Task: estimate the DFT-r2SCAN result for LaMn4Sn6 in I-42m.
Answer: maximum local spin magnetic moment μ_spin within a sphere 3.39 Bohr magnetons and altermagnetic stabilisation energy, min E_other − min E_AM -40 meV per magnetic atom

Q: What does DFT-r2SCAN give for ScMgPt4Ga2 in P4/mmm, No. 123?
A: The mean Sc Bader volume is 9.2 Å3, the mean Mg Bader volume is 5.0 Å3, the mean Pt Bader volume is 21.5 Å3 and the mean Ga Bader volume is 12.2 Å3.

Q: What does r2SCAN+rVV10 give for Tl2CaMgBr6 in R-3, No. 148?
A: The enthalpy of formation is -1.57 eV/atom.

Task: estimate the r2SCAN+rVV10 result for Ca4Se3S in P2/c.
Answer: minimum Ca–S interatomic distance 2.88 Å and minimum Ca–Se interatomic distance 2.91 Å